Computed values

| Formula | Symmetry | Functional | Remark | Highest optical phonon frequency at Γ [cm^-1] |
|---|---|---|---|---|
| CsLiCdTe2 | I-4m2 | PBEsol | without LO-TO splitting | 277 |